Calculated properties

PBE+U run on copper(II) aluminate spinel finished: maximum atom-resolved spin moment = 0.561 Bohr magnetons
r²SCAN run on InGaAlAs3, (10-10)-cut slab, ≈7-Å-thick layer, indices in the ordered crystal's lattice basis finished: E_vac − E_VBM = 5.12 eV
GGA-PBEsol run on TaNb2CN2 (Imm2), (010) surface, 6.6 Å film finished: density of states within about 0.2 eV of the Fermi energy = 0.548 states/eV per atom
LDA run on rocksalt yttrium(III) nitride(110) surface (No. 225), 6.9 Å thick layer (remark: doubtful: it includes the strain energy of another functional's geometry) finished: surface energy per unit area = 2.37 J m-2
GGA-PBEsol run on Ag3In2BiO6 (No. 12), Sn_{In}, site fraction 1/6 finished: substitution energy E_sub = 0.83 eV
r²SCAN run on Ti2Ni2PtSi (No. 11) finished: density of states within about 0.4 eV of the Fermi energy = 0.744 states/eV per atom
GGA-PBEsol run on Pb2SeTe (No. 166) finished: lattice parameter along the a axis = 4.435 Å, c-axis length = 21.71 Å, crystallographic density D_x = 8.363 g/cm³, mean distance to the closest neighbouring atom = 3.102 Å, minimum nearest-neighbour distance = 3.068 Å
GGA-PBEsol run on Co3In2S2 (No. 166), neutral H_{i}, 28-atom simulation cell (remark: doubtful) finished: density of states within about 0.4 eV of the Fermi energy = 0.624 states/eV per atom